According to HSEsol, ordered NaLuSe1.25S0.75 (Cm) (remark: doubtful: it includes the strain energy of another functional's geometry) has a mixing enthalpy with respect to R-3m NaLuSe2 and R-3m NaLuS2 of 8.919 meV/atom.
At the DFT (PBEsol) level, the (110) facet of Ba2MgBi2 (Cmc21) (14.4 Å film) shows a CBM depth below vacuum of 2.29 eV.
According to hybrid DFT (HSE06), a sheet of In6TeS2Se3 (remark: doubtful) has a CBM depth below vacuum of 4.04 eV.
At the hybrid DFT (HSE06) level, Ge at the Al position in AlVO4 (P2/c) (1 in 4) shows a calculated largest energy gap near the Fermi level of 2.263 eV, a calculated E_LUMO − E_HOMO of 2.263 eV, a total magnetic moment per cell of 1 μ_B and a maximum atom-resolved spin moment of 0.828 μ_B.
At the DFT (r2SCAN) level, a neutral missing Mg atom in MgFeRhPt (F-43m) (32-atom cell, from the pure elements) shows a formation energy E_f of 1.92 eV.
At the r2SCAN+D3(BJ)-ATM level, the (001) facet of VSiO3 (C2/c) (5.0 Å film) (remark: not the ground state; doubtful: it includes the strain energy of another functional's geometry) shows a surface formation energy of 1.59 J/m^2.
According to MS-B86bl, a film, in (11-20) orientation, of Ag5Al (about 9 Å thick ({110} on the underlying cubic axes), with Au for the outermost Ag) (remark: doubtful) has a near-Fermi-level density of states (DOS, window half-width ≈ 0.2 eV) of 0.370 states/eV per atom.
At the DFT (PBEsol) level, a film, in (001) orientation, of Cr2Rh5 (about 10 Å thick ({11-23} on the underlying hexagonal axes), with Ir for the outermost Rh) shows a near-Fermi-level density of states (DOS, window half-width ≈ 0.2 eV) of 1.230 states/eV per atom, a spin polarization near E_F of 10.08 % and a maximum atom-resolved spin moment of 2.080 μ_B.
According to WC, the (100) surface of Cu2InAlS4 (I-42m) (8.1 Å film) has an IP of 4.81 eV.
At the SevenNet-l3i5 (machine-learned potential) level, ScMn4P2 (P42/mnm) shows a mean atomic volume of 12.4 Å³/atom.
At the hybrid DFT (HSE06) level, the (100) surface of Rh4Zn3Sb (I4/mmm) (4.3 Å film) shows a work function Φ of 4.65 eV.
At the HISS level, the (110) facet of AgAlO2 (I-42d) (10.5 Å film) shows a CBM depth below vacuum of 4.05 eV.
According to hybrid DFT (HSE06), Ti at the vanadium position in V2AlC MAX phase (1 in 16) has a substitution energy of -0.37 eV.
At the DFT (PBEsol) level, ordered In0.8Ga0.2As0.2Sb0.8 (I-4m2) shows a mean atomic volume of 32.1 Å³/atom.
At the MS-PBEl level, Pd at the Ti position in CsCl-type TiCo (1 in 16) shows a near-Fermi-level density of states (DOS, window half-width ≈ 0.4 eV) of 0.571 states/eV per atom, a spin polarization near E_F of 47.53 %, a total magnetic moment per cell of 11.87 μ_B and a maximum atom-resolved spin moment of 1.284 μ_B.
At the rev-vdW-DF2 level, a two-dimensional crystal of HfSeHBr (R3m) (1 layer) shows a direction-averaged hole mass m_h (harmonic mean) of 0.535 m_e.
At the DFT (r2SCAN) level, Ru at the Fe position in Be4FeSi (F-43m) (1 in 8) shows a substitution energy of -1.20 eV.
According to hybrid DFT (HSE06), the (010) surface of Au3InSbBi (P21/m) (4.1 Å film) has a calculated E_g of 0.00 eV.
At the DFT (r2SCAN) level, a neutral Sc-on-Mg antisite (next to 10 Mg and 2 Sc) in Mg7Sc (I4/mmm) (72-atom cell, Mg-rich) shows a formation energy E_f of 0.38 eV.
According to r2SCAN+D3(BJ), Pt3TeS2Se3 (Cm) has a mean atomic volume of 21.0 Å³/atom.
According to SevenNet-0 (machine-learned potential), LaY3Hf2Zr2O14 (C2/m) has a S-wave velocity of the polycrystalline material of 3.564 km s⁻¹ and a θ_D from the mean sound velocity of 494.6 K.
At the DFT (PBEsol) level, Mo2Al2B7C (P1) (middle pair) shows a near-Fermi-level density of states (DOS, window half-width ≈ 0.4 eV) of 0.270 states/eV per atom and a defect pairing energy (negative when pairing is favourable) of 0.002 eV.
At the hybrid DFT (HSE06) level, NaBaNb2O6 (P4/mmm) shows a near-Fermi-level density of states (DOS, window half-width ≈ 0.4 eV) of 0.158 states/eV per atom, a Voigt–Reuss–Hill shear modulus of 110.9 GPa, a Hill Young's modulus E_H of 280.1 GPa, a C11 of 340.0 GPa, a C12 of 155.0 GPa and a C13 of 98.25 GPa.
According to DFT (r2SCAN), V4N3 (I4/mmm) has a formation energy per atom of -1.14 eV per atom.